Simulation summary

Compound  Symmetry  Functional  Result
CaScAu2Si2  P-6m2  DFT-r2SCAN  field gradient's asymmetry (Au) 0.00; quadrupole coupling size (Au) 410 MHz; highest NQR line (Au) 205 MHz
Ca3P  P21/m  r²SCAN+rVV10  field gradient's asymmetry (P) 0.22
La2Mg4CoPt  Amm2  DFT-r2SCAN  field gradient's asymmetry (Co) 0.46; field gradient Vzz (Pt) 31.8 ×10²¹ V/m²; field gradient's asymmetry (Pt) 0.57
Sc2RuPtGa4  Amm2  DFT-r2SCAN  field gradient's asymmetry (Ru) 0.49; field gradient Vzz (Pt) 19.4 ×10²¹ V/m²; field gradient's asymmetry (Pt) 0.12